First-principles data

Sn2CuPtLa (space group I-4m2) by DFT-r2SCAN → Vzz at the Pt nucleus -4.13 ×10²¹ V/m², EFG asymmetry parameter η at the Pt site 0.00
BaAu2GeSeS3 (space group P1) by r2SCAN+rVV10 → Vzz at the Ge nucleus 0.73 ×10²¹ V/m²
AuPt5La6 (space group C2/m) by DFT-r2SCAN → Vzz at the Au nucleus 1.14 ×10²¹ V/m², EFG asymmetry parameter η at the Au site 0.82, magnitude of e²qQ/h at the Au site 15.1 MHz, highest nuclear quadrupole resonance frequency of gold 8.36 MHz
Sn2IrSc (space group Cmcm) by DFT-r2SCAN → Vzz at the Ir nucleus 12.6 ×10²¹ V/m², EFG asymmetry parameter η at the Ir site 0.35